First-principles data

tetragonal Cu4Ac4O4SeS3 [I4mm] by MACE-MPA-0 (machine-learned potential) -> bulk modulus B 70 GPa
monoclinic ordered AgCuCdSn0.5Ge0.5Se4 [C2] by MACE-MPA-0 (machine-learned potential) -> bulk modulus B 46 GPa
hexagonal Ca2Zn3Al intermetallic [P6_3/mmc] by r²SCAN -> bulk modulus B 57 GPa
1T-PtS2 [P-3m1] by r²SCAN+D3(BJ) -> bulk modulus B 51 GPa
tetragonal ordered ZnSe0.5S0.25Te0.25 [I-42m] by Stillinger-Weber (force field) -> bulk modulus B 76 GPa
Ge2Si7C [Imm2] by AM05 -> bulk modulus B 98 GPa
orthorhombic LaLuO2Bi2S4 [Imma] by SevenNet-0+D3(BJ) (machine-learned potential) -> bulk modulus B 74 GPa
tetragonal ordered Zr0.5Ti0.5CoNi6 [I4/mmm] by PET-OMat-S (machine-learned potential) -> bulk modulus B 185 GPa
monoclinic Cr2Hf2C3 (chromium hafnium carbide) [C2/m] by r²SCAN -> bulk modulus B 228 GPa
rhombohedral Al3Ga4P3Sb4 [R3m] by MACE-MPA-0 (machine-learned potential) -> bulk modulus B 59 GPa
tetragonal ZnBeSi2As4 [I-4] by PBEsol -> bulk modulus B 78 GPa
monoclinic Co5Pt2 intermetallic [C2/m] by MACE-MPA-0 (machine-learned potential) -> bulk modulus B 226 GPa